Relaxed structures from a DFT study of Ruddlesden-Popper Ba4Ti3O10; (001) film at +2% biaxial strain

They can include metastable forms, forms that only their symmetry keeps from distorting, and reference structures, such as a clean host or a free molecule. Many lattices were held, and may come from another functional. Learned potentials proposed many of the starting structures, and made any amorphous part.

A crystal, started in the Ruddlesden–Popper n = 3 structure (8 Ba, 20 O and 6 Ti atoms), loosely relaxed in PBEsol while clamped as a (001) film:
34
Lattice="4.0785 4.0785 0 4.0785 -4.0785 0 -2.0385 -2.1025 -14.3" pbc="T T T"
O 2.052 -4.051 -14.295
Ti 1.93 -2.192 -14.294
Ti 6.009 -2.192 -14.294
O 0.082 -2.069 -14.292
O 4.161 -2.069 -14.292
O 2.052 0.028 -14.295
Ba 4.026 -4.125 -12.356
Ba 4.026 -0.047 -12.356
O 2.095 -2.078 -12.341
O 2.095 2 -12.341
O 2.044 -4.177 -10.367
O 0.071 -2.086 -10.37
O 4.15 -2.086 -10.37
Ti 1.935 -1.979 -10.351
Ti 6.014 -1.979 -10.351
O 2.044 -0.099 -10.367
Ba 4.036 -4.071 -8.536
Ba 4.036 0.007 -8.536
O 2.088 -2.113 -8.443
O 2.088 1.966 -8.443
O 4.125 -4.021 -5.841
O 4.125 0.058 -5.841
Ba 1.998 -2.072 -5.748
Ba 6.077 -2.072 -5.748
Ti 3.976 -4.169 -3.933
O 4.083 -1.958 -3.915
Ti 3.976 -0.091 -3.933
O 2.108 0.019 -3.915
O 6.187 0.019 -3.915
O 4.083 2.12 -3.915
O 4.13 -4.018 -1.945
Ba 1.991 -2.073 -1.93
Ba 6.069 -2.073 -1.93
O 4.13 0.06 -1.945

A crystal, started in the Ruddlesden–Popper n = 3 structure (Ba4Ti3O10), loosely relaxed in PBEsol while clamped as a (001) film:
{"group": "C2", "cell": {"a": 5.768, "b": 5.768, "c": 14.577, "beta": 101.05}, "sites": [["Ba", "4c", 0.0724, 0.4945, 0.6354], ["Ba", "4c", 0.2078, 0.5018, 0.9025], ["O", "4c", 0.0612, 0.0083, 0.6366], ["O", "4c", 0.1236, 0.7452, 0.2255], ["O", "4c", 0.1252, 0.2595, 0.2257], ["O", "4c", 0.1897, 0.0035, 0.909], ["O", "4c", 0.2427, 0.7626, 0.5002], ["Ti", "2b", 0, 0.975, 0.5], ["Ti", "4c", 0.1601, 0.0011, 0.7757]]}

A crystal, started in the Ruddlesden–Popper n = 3 structure (Ba4Ti3O10), relaxed in PBEsol while clamped as a (001) film:
{"group": "Fmm2", "cell": {"a": 5.768, "b": 28.589, "c": 5.768}, "sites": [["Ba", "8c", 0, 0.0677, 0.4844], ["Ba", "8c", 0, 0.2013, 0.486], ["O", "8c", 0, 0.0682, 0.0085], ["O", "8c", 0, 0.2045, 0.0075], ["O", "8d", 0.2418, 0, 0.7577], ["O", "16e", 0.2421, 0.1372, 0.7552], ["Ti", "4a", 0, 0, 0.9696], ["Ti", "8c", 0, 0.1378, 0.9711]]}

A crystal, started in the Ruddlesden–Popper n = 3 structure (Ba4Ti3O10), relaxed in r2SCAN+rVV10 while clamped as a (001) film:
{"group": "Fmm2", "cell": {"a": 5.791, "b": 28.712, "c": 5.791}, "sites": [["Ba", "8c", 0, 0.0677, 0.4851], ["Ba", "8c", 0, 0.2015, 0.4866], ["O", "8c", 0, 0.0682, 0.0077], ["O", "8c", 0, 0.2041, 0.0064], ["O", "8d", 0.2408, 0, 0.7582], ["O", "16e", 0.2413, 0.137, 0.7559], ["Ti", "4a", 0, 0, 0.9688], ["Ti", "8c", 0, 0.1375, 0.9703]]}

A crystal, started in the Ruddlesden–Popper n = 3 structure (Ba4Ti3O10), relaxed in LDA while clamped as a (001) film:
{"group": "Fmm2", "cell": {"a": 5.698, "b": 28.401, "c": 5.698}, "sites": [["Ba", "8c", 0, 0.0678, 0.4863], ["Ba", "8c", 0, 0.2014, 0.488], ["O", "8c", 0, 0.0683, 0.0066], ["O", "8c", 0, 0.2046, 0.0058], ["O", "8d", 0.2436, 0, 0.7556], ["O", "16e", 0.2439, 0.1372, 0.7533], ["Ti", "4a", 0, 0, 0.973], ["Ti", "8c", 0, 0.1377, 0.975]]}
